Compound & Case & Functional & Remark & Activation barrier (from the adsorbed state) [eV] & Transition-state energy (relative to the separated reactants) [eV] & Reverse barrier (from the adsorbed products) [eV] & Overall barrier (largest rise from any state to a later one, desorption included) [eV] \\
\hline
silanol-terminated SiO2(101) in the α-cristobalite structure, αOH = 4.9 OH/nm² (single silanols only) & reaction O-SbCl2* + Se(SiMe3)2 → O-SbCl(Se(SiMe3))* + SiMe3Cl (ligand swap with a co-reactant; following O-H* + SbCl3 → O-SbCl2* + HCl; the grafted Sb is bonded to one O of the surface), 1.63 nm² cell & r2SCAN+rVV10 & not checked against measurements; a higher saddle may lie on the way & 1.18 & 0.15 & 1.00 & 1.18 \\